Simulation summary

With PBEsol on r2SCAN+rVV10 geometries, we obtain for an unsupported 8-cation-layer (110) slab cleaved from ferroelectric o-Hf0.5Zr0.5O2 (Pca21) (P ∥ c, alternating Hf/Zr planes, 2 H2O(ads)/37 Å² on each face) (remark: the same calculation in r2SCAN+rVV10 missed its lab check) a surface energy γ (mean of both faces, relative to the crystal and free H2O at 0 K) of 0.07 J/m² and a binding energy per adsorbed H2O relative to the pristine film (negative for favorable binding) of -1.742 eV.
With r2SCAN on r2SCAN+rVV10 geometries, we obtain for an isolated slab with 5 metal-atom layers built from bulk Fm-3m HfO2 in the (110) orientation (unpassivated, symmetry enforced) (remark: not checked against measurements; keeps its phase only while its symmetry is held) a surface energy γ (mean of both faces) of 1.73 J/m², an excess energy over the monoclinic bulk crystal (space group P21/c) of 1009.8 meV per cation and an absolute difference in E_vac between the top and bottom surfaces of 0.00 eV.
Calculations on an unsupported (001) nanosheet comprising 4 cationic layers of m-ZrO2 (P21/c) (without adsorbed species) with r2SCAN on r2SCAN+rVV10 geometries (remark: not checked against measurements) yield a surface energy γ (mean of both faces) of 1.55 J/m², an excess energy over the monoclinic bulk crystal (space group P21/c) of 650.4 meV per cation and an absolute difference in E_vac between the top and bottom surfaces of 0.00 eV.
With optB88-vdW//rev-vdW-DF2, we obtain for the (113) surface plane of orthorhombic titanium disilicide (TiSi2) (space group Fddd, no. 70) (outer planes as cut: Si/Si/Si/Ti at depths of 0.0/0.2/0.8/1.0 Å, axes: 4.8 × 8.3 × 8.5 Å) (remark: not checked against measurements; in this method the crystal is unstable against its neighbouring phases) a surface energy γ (at mid-range chemical potentials) of 1.82 J/m².